Simulation summary

r2SCAN run on BaAu5 (P6/mmm) finished: ρ = 13.96 g/cm^3, energy above the convex hull of competing phases = -39 meV/atom, atomization energy per atom = 3.68 eV/atom, N(EF) = 0.48 per eV per atom
diffusion Monte Carlo on cohesion (with LDA's fixed nodes, against r²SCAN) run on Ba3Zr2O7 (I4/mmm) finished: ΔE_coh (DMC − DFT) = 0.00 eV/atom
r²SCAN+rVV10 run on tetragonal NH₄AlF₄ (P4₂/mbc) finished: net magnetization = 0.00 μ_B/atom
r2SCAN run on tetragonal Cr₃GeN (P4̄2₁m) finished: max. atomic moment = 2.51 μB, magnetization = 0.00 T, unsigned degree of spin polarisation at EF = 0.00 %
r2SCAN run on hexagonal Ni₃Si (P6₃/mmc), (101̄0)-oriented surface, non-spin-polarized finished: γ_surf = 2.07 J m-2
r²SCAN+rVV10 run on cubic In₈SbP₇ (F4̄3m) finished: ρ = 4.92 g/cm^3, energy above the convex hull of competing phases = 28 meV/atom, atomization energy per atom = 3.35 eV/atom
r2SCAN run on tetragonal MnAl₃ (I4/mmm), (112)-oriented surface finished: work function φ = 4.25 eV
r²SCAN+rVV10 run on orthorhombic AgGaTeS (I2₁2₁2₁) finished: ρ = 5.55 g/cm^3, atomization energy per atom = 3.37 eV/atom